gaseous RuCl3(NH2)⁺, doublet, cation of: amidotrichlororuthenium
functional: ωB97X-D3(BJ)
shortest center-to-ligand Ru-Cl distance: 2.130 angstrom
longest Ru–Cl distance from the central atom to a ligand: 2.152 angstrom
distance between Ru and N: 1.783 angstrom
smallest angle subtended at ruthenium by two bonded chlorine atoms: 105 degrees
max. bond angle Cl-Ru-Cl: 125 degrees
smallest Cl–Ru–N valence angle: 94 degrees